Q: What does r2SCAN give for a dilute Au impurity in orthorhombic V$_3$SiC [Cmcm]?
A: The Si-site substitutional solution enthalpy of Au is 0.64 eV, the enthalpy of solution of Au substituting for Si at the solubility limit is 0.73 eV and the volume change per Au atom substituting for Si is 6.9 Å^3.

Task: estimate the PBEsol result for a dilute Au impurity in monoclinic Ti$_4$GeSi$_3$ [P2$_1$/m].
Answer: Si-site substitutional solution enthalpy of Au 1.03 eV, enthalpy of solution of Au substituting for Si at the solubility limit 1.13 eV and volume change per Au atom substituting for Si 8.0 Å^3